Calculated properties

Formula, System, Method, Remark, Result
amorphous Ga-Zn oxide (Ga:Zn = 2:1), "O atom (of a hydroxyl; neighbours Ga at 1.84 Å (which has 4 O), Zn at 1.89 Å (4 O); H at 0.987 Å; 0.99 Å from the defect) at interstitial H (charge +1; as a hydroxyl; nearest metals Zn at 2.4 Å, Ga at 2.5 Å, Ga at 2.8 Å, Ga at 2.8 Å and Ga at 2.9 Å), 1 eV broadening, energy scale calibrated to ZnO's measured peak", LAK with a full core hole on r2SCAN geometries, such values missed their lab check; a learned potential made the glass; includes a lasting rearrangement of the glass, leading-edge position of the O K-edge XAS at σ_abs = 0.25 Mb 534.25 eV; O K-edge XAS centroid (528–548 eV) 539.92 eV; position of the 1st of 2 absorption peaks at the O K edge 537.5 eV; photon energy of O K-edge absorption peak 2 of 2 539.3 eV
"gallium zinc oxide (amorphous, 1 Ga per 2 Zn)", "O atom (neighbours Zn at 1.89 Å (which has 4 O), Zn at 1.92 Å (4 O), Zn at 2.00 Å (4 O), Zn at 2.13 Å (3 O); 3.31 Å from the defect) at an O vacancy (charge 0; the missing O was bonded to 1 Ga and 2 Zn; nearest metals Zn at 1.6 Å, Zn at 1.6 Å, Ga at 1.6 Å, Zn at 3.3 Å and Zn at 3.4 Å)", r2SCAN ΔSCF, not checked against measurements; a learned potential made the glass, O 1s XPS binding energy shift vs. the mean over O atoms in the defect-free film -0.16 eV